DFT results

* orthorhombic CuO (Cccm): DFT (r2SCAN) density 6.77 g/cm³, cohesive energy 4.04 eV/atom; vs lab value: CuO (C2/c): density = 6.35 g/cm³ (298 K), cohesive energy = 744.8 kJ/mol (298.15 K, atomisation enthalpy at 298 K)
* tetragonal BeCsSbAs (I4/mmm): DFT (PBE) volume 29.9 Å³ per atom
* rhombohedral CuY2LiTe4 (R3m): DFT (r2SCAN) volume 28.6 Å³ per atom
* trigonal TlLi3O2 (P-3m1): r2SCANh volume 11.8 Å³ per atom
* tetragonal LuHf2O8As (I-42m): DFT (r2SCAN) formation energy -3.16 eV per atom
* trigonal RbCsGeF6 (P3m1): hybrid DFT (HSE06) calculated band gap 8.45 eV
* trigonal BiPbMg3 (P3m1): DFT (r2SCAN) density 5.86 g/cm³, cohesive energy 2.18 eV/atom, states at Fermi level 0.393 per eV per atom
* La2Cd9Bi9 (Cm): DFT (r2SCAN) formation energy -0.19 eV per atom